DFT results

DFT-PBEsol gives orthorhombic BaSr7Pd2Au6 in Fmm2 a cell volume per atom of 28.3 Å³/atom.